Calculated properties

Li2PdPbO4 (space group I-4m2, tetragonal) by SevenNet-0 (machine-learned potential) => formation energy per atom -1.1 eV per atom